Simulation summary

YPdP in #216 was studied in PET-OMAD-S+D3(BJ) (machine-learned potential), where its Voigt–Reuss–Hill shear modulus equals 41.44 GPa, its VRH-averaged elastic modulus E equals 111.4 GPa, its C11 equals 163.4 GPa, its C12 equals 97.27 GPa, its C44 equals 48.20 GPa and its ν_VRH equals 0.344.

W3Ta2C5 in P-6m2 was studied in SevenNet-0 (machine-learned potential), where its Voigt–Reuss–Hill shear modulus equals 116.0 GPa, its VRH-averaged elastic modulus E equals 312.1 GPa, its C11 equals 462.4 GPa, its C12 equals 255.5 GPa, its C13 equals 237.4 GPa and its C33 equals 664.1 GPa.

Within MACE-MPA-0+D3(BJ) (machine-learned potential), Lu2NbPO8 in P-42m is found to have a Voigt–Reuss–Hill shear modulus of 35.97 GPa, a VRH-averaged elastic modulus E of 101.0 GPa, a maximum zone-centre vibrational frequency of the computational cell of 907.1 1/cm, a ν_VRH of 0.404, a longitudinal wave speed cL in a polycrystal of 5.457 km/s and a transverse elastic wave velocity in the polycrystal of 2.188 km/s.

Within PET-OMat-S+D3(BJ) (machine-learned potential), BeZnS2 in #26 is found to have a Voigt–Reuss–Hill shear modulus of 45.35 GPa, a VRH-averaged elastic modulus E of 115.8 GPa, an energy relative to the P-4m2 phase of -6.31 meV per atom, a ν_VRH of 0.277, a longitudinal wave speed cL in a polycrystal of 6.501 km/s and a transverse elastic wave velocity in the polycrystal of 3.612 km/s.

KCdSb in #194 was studied in DFT (PBEsol), where its Voigt–Reuss–Hill shear modulus equals 16.00 GPa, its VRH-averaged elastic modulus E equals 39.22 GPa, its C11 equals 79.54 GPa, its C12 equals 30.02 GPa, its C13 equals 8.36 GPa and its C33 equals 19.65 GPa.

Within rVV10, InGaSe2Te in Cm is found to have a Voigt–Reuss–Hill shear modulus of 10.81 GPa, a VRH-averaged elastic modulus E of 29.15 GPa and a ν_VRH of 0.348.

Within PET-OMat-S (machine-learned potential), ordered Sc0.25Ga0.25Al0.5N in #156 is found to have a Voigt–Reuss–Hill shear modulus of 83.76 GPa, a VRH-averaged elastic modulus E of 214.9 GPa, a C11 of 297.9 GPa, a C12 of 107.4 GPa, a C13 of 97.21 GPa and a C33 of 287.7 GPa.

MgGeZn2S4 in Pmm2 was studied in MACE-MPA-0 (machine-learned potential), where its Voigt–Reuss–Hill shear modulus equals 12.50 GPa, its VRH-averaged elastic modulus E equals 33.52 GPa, its maximum zone-centre vibrational frequency of the computational cell equals 351.7 1/cm, its ν_VRH equals 0.340, its longitudinal wave speed cL in a polycrystal equals 4.207 km/s and its transverse elastic wave velocity in the polycrystal equals 2.069 km/s.

Within MACE-MPA-0 (machine-learned potential), Hf2Ti2CN2 in Imm2 is found to have a Voigt–Reuss–Hill shear modulus of 137.7 GPa, a VRH-averaged elastic modulus E of 345.4 GPa, a ν_VRH of 0.254, a longitudinal wave speed cL in a polycrystal of 6.655 km/s, a transverse elastic wave velocity in the polycrystal of 3.819 km/s and a Debye temperature ΘD from the average sound velocity of 545.9 K.

YScIn2N4 in #99 was studied in DFT (PBEsol), where its Voigt–Reuss–Hill shear modulus equals 108.6 GPa, its VRH-averaged elastic modulus E equals 270.8 GPa, its C11 equals 327.6 GPa, its C12 equals 73.01 GPa and its C13 equals 126.3 GPa.

Within PET-OMAD-S (machine-learned potential), NaCaCdBi in #216 is found to have a Voigt–Reuss–Hill shear modulus of 16.91 GPa, a VRH-averaged elastic modulus E of 42.86 GPa, a C11 of 48.06 GPa, a C12 of 22.08 GPa, a C44 of 20.17 GPa and a ν_VRH of 0.268.

Sr2CaAl in #99 was studied in SevenNet-0 (machine-learned potential) (remark: doubtful: it relaxed to a cell whose proportions differ from the given one's by over 8%), where its Voigt–Reuss–Hill shear modulus equals 7.08 GPa, its VRH-averaged elastic modulus E equals 18.52 GPa, its C11 equals 26.36 GPa, its C12 equals 12.08 GPa, its C13 equals 11.42 GPa and its C33 equals 23.11 GPa.

Within SevenNet-l3i5 (machine-learned potential), Sn3NO4F3 in #146 is found to have a Voigt–Reuss–Hill shear modulus of 2.99 GPa, a VRH-averaged elastic modulus E of 8.16 GPa, a C11 of 12.46 GPa, a C12 of 10.53 GPa, a C13 of 3.01 GPa and a C33 of 34.92 GPa.

Pt8AgAu in #10 was studied in SevenNet-l3i5 (machine-learned potential), where its Voigt–Reuss–Hill shear modulus equals 50.18 GPa, its VRH-averaged elastic modulus E equals 139.5 GPa, its ν_VRH equals 0.390, its longitudinal wave speed cL in a polycrystal equals 3.800 km/s, its transverse elastic wave velocity in the polycrystal equals 1.614 km/s and its Debye temperature ΘD from the average sound velocity equals 215.2 K.

Within MACE-MPA-0 (machine-learned potential), RbInO2 in #160 is found to have a Voigt–Reuss–Hill shear modulus of 36.78 GPa, a VRH-averaged elastic modulus E of 95.93 GPa, a C11 of 157.8 GPa, a C12 of 65.37 GPa, a C13 of 30.50 GPa and a C33 of 167.4 GPa.

Ag6BiSb in #25 was studied in MACE-MPA-0 (machine-learned potential), where its Voigt–Reuss–Hill shear modulus equals 14.56 GPa, its VRH-averaged elastic modulus E equals 40.75 GPa, its maximum zone-centre vibrational frequency of the computational cell equals 118.2 1/cm, its energy of mixing ΔE_mix (reference states: Ag3Sb and Ag3Bi, both in space group Pmmn) equals 6.508 meV per atom, its ν_VRH equals 0.399 and its longitudinal wave speed cL in a polycrystal equals 2.974 km/s.

Within DFT (PBEsol), Cu2CdSiSeTe3 in #8 is found to have a Voigt–Reuss–Hill shear modulus of 23.54 GPa, a VRH-averaged elastic modulus E of 62.33 GPa, a ν_VRH of 0.324, a longitudinal wave speed cL in a polycrystal of 3.929 km/s and a transverse elastic wave velocity in the polycrystal of 2.005 km/s.

Mo3P in #223 was studied in DFT (PBEsol), where its Voigt–Reuss–Hill shear modulus equals 100.6 GPa, its VRH-averaged elastic modulus E equals 268.6 GPa, its C11 equals 436.7 GPa, its C12 equals 188.6 GPa, its C44 equals 87.41 GPa and its ν_VRH equals 0.335.

SrCd2O3 in #71 was studied in DFT (PBEsol), where its Voigt–Reuss–Hill shear modulus equals 38.06 GPa, its VRH-averaged elastic modulus E equals 101.8 GPa, its ν_VRH equals 0.338, its longitudinal wave speed cL in a polycrystal equals 4.787 km/s, its transverse elastic wave velocity in the polycrystal equals 2.369 km/s and its Debye temperature ΘD from the average sound velocity equals 323.1 K.

Within PET-MAD-S 1.6 (machine-learned potential), NbMoSi in Ima2 is found to have a Voigt–Reuss–Hill shear modulus of 117.3 GPa, a VRH-averaged elastic modulus E of 290.9 GPa, a ν_VRH of 0.240, a longitudinal wave speed cL in a polycrystal of 6.614 km/s, a transverse elastic wave velocity in the polycrystal of 3.867 km/s and a Debye temperature ΘD from the average sound velocity of 514.2 K.

Within DFT (PBEsol), BaMgSF2 in #99 is found to have a Voigt–Reuss–Hill shear modulus of 28.32 GPa, a VRH-averaged elastic modulus E of 73.18 GPa, a C11 of 112.2 GPa, a C12 of 59.68 GPa and a C13 of 41.93 GPa.

Hf2MnN in #63 was studied in PET-OMat-S (machine-learned potential), where its Voigt–Reuss–Hill shear modulus equals 64.22 GPa, its VRH-averaged elastic modulus E equals 167.7 GPa, its ν_VRH equals 0.306, its longitudinal wave speed cL in a polycrystal equals 4.392 km/s, its transverse elastic wave velocity in the polycrystal equals 2.324 km/s and its Debye temperature ΘD from the average sound velocity equals 314.5 K.

ordered In0.5Al0.5P0.25Sb0.75 in #25 was studied in PET-OMat-S (machine-learned potential), where its Voigt–Reuss–Hill shear modulus equals 24.80 GPa, its VRH-averaged elastic modulus E equals 63.37 GPa, its ν_VRH equals 0.278, its Vickers hardness HV from an empirical formula equals 3.745 GPa, its longitudinal wave speed cL in a polycrystal equals 4.172 km/s and its transverse elastic wave velocity in the polycrystal equals 2.315 km/s.

MgIn2SeSTe2 in #1 was studied in MACE-MPA-0 (machine-learned potential), where its Voigt–Reuss–Hill shear modulus equals 13.23 GPa, its VRH-averaged elastic modulus E equals 34.06 GPa, its maximum zone-centre vibrational frequency of the computational cell equals 281.6 1/cm, its ν_VRH equals 0.287, its longitudinal wave speed cL in a polycrystal equals 3.138 km/s and its transverse elastic wave velocity in the polycrystal equals 1.715 km/s.

Within DFT (PBEsol), ordered GaP0.6As0.2Sb0.2 in #160 is found to have a Voigt–Reuss–Hill shear modulus of 41.32 GPa, a VRH-averaged elastic modulus E of 103.9 GPa, a C11 of 130.4 GPa, a C12 of 45.80 GPa, a C13 of 35.38 GPa and a C33 of 146.7 GPa.

Within PET-MAD-S 1.6 (machine-learned potential), Pd3PtAg4 in C222 is found to have a Voigt–Reuss–Hill shear modulus of 44.71 GPa, a VRH-averaged elastic modulus E of 120.5 GPa, a maximum zone-centre vibrational frequency of the computational cell of 196.3 1/cm, an energy of mixing ΔE_mix (reference states: PdAg and PtAg, both in space group I41/amd) of -7.202 meV per atom, a ν_VRH of 0.348 and a longitudinal wave speed cL in a polycrystal of 3.961 km/s.

Within DFT (PBEsol), BaPbSe2 in P4/mmm is found to have a Voigt–Reuss–Hill shear modulus of 23.04 GPa, a VRH-averaged elastic modulus E of 59.23 GPa, a C11 of 77.43 GPa, a C12 of 45.96 GPa and a C13 of 13.56 GPa.

InB2P2Sb in #156 was studied in hybrid DFT (HSE06), where its Voigt–Reuss–Hill shear modulus equals 67.19 GPa, its VRH-averaged elastic modulus E equals 164.0 GPa, its C11 equals 179.2 GPa, its C12 equals 49.18 GPa, its C13 equals 44.38 GPa and its C33 equals 255.5 GPa.

ordered Ca2Si0.5Ge0.5 in #166 was studied in DFT (PBEsol), where its Voigt–Reuss–Hill shear modulus equals 25.18 GPa, its VRH-averaged elastic modulus E equals 61.96 GPa, its C11 equals 70.06 GPa, its C12 equals 19.91 GPa and its C13 equals 24.75 GPa.

GeSi5 in #36 was studied in PET-OMAD-S (machine-learned potential), where its Voigt–Reuss–Hill shear modulus equals 42.15 GPa, its VRH-averaged elastic modulus E equals 106.4 GPa, its ν_VRH equals 0.262, its Vickers hardness HV from an empirical formula equals 6.365 GPa, its longitudinal wave speed cL in a polycrystal equals 6.974 km/s and its transverse elastic wave velocity in the polycrystal equals 3.959 km/s.

ZrAuIn in P63mc was studied in PET-OMAD-S (machine-learned potential), where its Voigt–Reuss–Hill shear modulus equals 42.85 GPa, its VRH-averaged elastic modulus E equals 112.7 GPa, its energy relative to the F-43m phase equals 21.76 meV per atom, its ν_VRH equals 0.315, its longitudinal wave speed cL in a polycrystal equals 3.789 km/s and its transverse elastic wave velocity in the polycrystal equals 1.968 km/s.

Within DFT (PBEsol), LiGaS2 in P-4m2 is found to have a Voigt–Reuss–Hill shear modulus of 21.77 GPa, a VRH-averaged elastic modulus E of 57.15 GPa, a C11 of 113.0 GPa, a C12 of 15.09 GPa and a C13 of 34.76 GPa.